Simulation summary

## cubic CoN (space group F-43m)
DFT-r2SCAN results
density of states within about 0.2 eV of the Fermi level: 0.720 states/eV per atom
mean Fermi velocity: 5.022 10⁵ m/s